Calculated properties

r2SCAN+SOC gives a S-on-Se substitution in cubic Ni3Bi2Se2 (space group I213) (site fraction 1/8) (remark: doubtful: it includes the strain energy of another functional's geometry) a substitution energy of -0.38 eV.
r²SCAN predicts that a Be-on-Al substitution (site 2 of 3) in rhombohedral Ga2Al3PAs4 (space group R3m) (site fraction 1/21) has a substitution energy of 1.46 eV.
PBEsol predicts that a Bi-on-Sn substitution (5-fold site) in orthorhombic LaNiAuSn2 (space group Cmme) (site fraction 1/12) has a substitution energy of 0.49 eV.
PBEsol gives Ru substituting for Fe (next to 3 Fe and 5 Si) in Fe11Si5 (space group Pm-3m) (1 in 22) a substitution energy of 0.20 eV.
PBEsol gives a Ga-on-Cd substitution (next to 1 S and 3 Se) in rhombohedral MgCd5S2Se4 (space group R3) (site fraction 1/10) a substitution energy of 0.89 eV.
HSE06 predicts that a Ni-on-Ru substitution in marcasite-type ruthenium dinitride (site fraction 1/8) has a substitution energy of 0.13 eV.
SevenNet-l3i5 (machine-learned potential) gives a La-on-Sr substitution in tetragonal Ba2SrIn (space group P4/mmm) (site fraction 1/8) a substitution energy of 0.76 eV.
r2SCAN+rVV10+SOC gives a Pb-on-Al substitution (8-fold site) in rhombohedral HfNi4Al3 (space group R-3m) (site fraction 1/12) a substitution energy of 2.75 eV.
SG4 gives a Na-on-Ca substitution in rhombohedral Ca2Ir3O8 (space group R-3m) (site fraction 1/4) a substitution energy of 3.24 eV.
MACE-MPA-0 (machine-learned potential) gives an Al-on-Co substitution in tetragonal Co2ZrSi2 (space group I4/mmm) (site fraction 1/10) a substitution energy of 1.04 eV.
HSE06 gives Pd substituting for In in Nb3In (space group Pm-3n) (1 in 8) (remark: doubtful) a substitution energy of -0.65 eV.
rVV10 predicts that Sc substituting for V in 1T-VSe2 (space group P-3m1) (1 in 9) has a substitution energy of -1.70 eV.
PBEsol predicts that a Nb-on-Sn substitution (next to 2 S and 4 Te) in monoclinic TiSn3S4Te4 (space group C2) (site fraction 1/6) has a substitution energy of -1.43 eV.
r2SCAN+rVV10 predicts that Pd substituting for Cu in Nb4CuSi (space group P4/mcc) (1 in 8) has a substitution energy of -0.27 eV.
HSE06+D3(BJ) predicts that an Y-on-Mo substitution in 2H-molybdenum(IV) selenide (space group P63/mmc) (site fraction 1/8) (remark: doubtful: it includes the strain energy of another functional's geometry) has a substitution energy of 0.77 eV.
PBEsol predicts that a Mo-on-Co substitution in tetragonal Ta2Co (space group I4/mcm) (site fraction 1/8) has a substitution energy of 2.20 eV.
r2SCAN+rVV10 gives a Zr-on-Cd substitution in cubic cadmium(II) telluride (site fraction 1/16) a substitution energy of 0.81 eV.
HSE06 gives a Hg-on-Ag substitution (site 2 of 2) in tetragonal MgAg2SnSe4 (space group I-4) (site fraction 1/8) (remark: doubtful: it includes the strain energy of another functional's geometry) a substitution energy of 0.92 eV.
PBEsol gives a S-on-N substitution (next to 1 Cr, 1 Ti and 4 W) in tetragonal TiWCr2N2 (space group P4mm) (site fraction 1/8) a substitution energy of 3.94 eV.
vdW-DF3-opt1 predicts that a Pb-on-As substitution in trigonal Y5As3 (space group P-31m) (site fraction 1/18) (remark: doubtful: it includes the strain energy of another functional's geometry) has a substitution energy of 1.84 eV.
HSE06 predicts that a Si-on-Ga substitution in tetragonal gallium sesquitelluride (space group I41md) (site fraction 1/12) (remark: doubtful: it includes the strain energy of another functional's geometry) has a substitution energy of 1.88 eV.
PBEsol predicts that a Ru-on-Pt substitution (site 2 of 4) in monoclinic TiPt4Ni3Si8 (space group Pm) (site fraction 1/8) has a substitution energy of 0.30 eV.
r2SCAN+SOC predicts that a La-on-Ti substitution in cubic Ti3Sn (space group Pm-3m) (site fraction 1/24) has a substitution energy of 1.21 eV.
OFR2 gives a Sn-on-Ga substitution in FeSi-type PdGa (site fraction 1/16) (remark: doubtful: it includes the strain energy of another functional's geometry) a substitution energy of 0.42 eV.
rev-vdW-DF2 predicts that Nb substituting for Sc in Sc2Ir6B (space group Fm-3m) (1 in 8) (remark: doubtful: it includes the strain energy of another functional's geometry) has a substitution energy of 0.29 eV.
PBEsol gives a Mn-on-Pb substitution in tetragonal lead diselenide (space group I4/mcm) (site fraction 1/8) a substitution energy of 0.95 eV.
PET-OMat-S (machine-learned potential) gives an Y-on-La substitution in tetragonal LaCo2BP (space group I4mm) (site fraction 1/5) a substitution energy of 0.05 eV.
HSE06 gives a Mo-on-W substitution in cubic Nb6WRh (space group Pm-3) (site fraction 1/4) a substitution energy of -0.03 eV.
HSE06 gives a Te-on-As substitution (site 3 of 3) in monoclinic Ga5AlAs3Sb3 (space group Cm) (site fraction 1/9) (remark: doubtful: it includes the strain energy of another functional's geometry) a substitution energy of 1.06 eV.
GAM gives a vanadium-on-Mo substitution in orthorhombic CaMo2O4 (space group Imma) (site fraction 1/8) (remark: doubtful: it includes the strain energy of another functional's geometry) a substitution energy of -1.77 eV.
r²SCAN gives In substituting for Si (next to 1 Mo, 5 Pt and 2 Si) in MoPt2Si3 (space group Pmc21) (1 in 12) a substitution energy of 1.02 eV.
TPSS predicts that a Pb-on-Si substitution in orthorhombic RuPdGeSi (space group Pmn21) (site fraction 1/8) (remark: doubtful: it includes the strain energy of another functional's geometry) has a substitution energy of 2.31 eV.